CaSnTe2 (P4/nmm), (112) surface; r2SCAN+rVV10; E_surf 0.42 J/m²
Ni6SiTe2 (I4mm); r2SCAN+rVV10; bulk modulus 132 GPa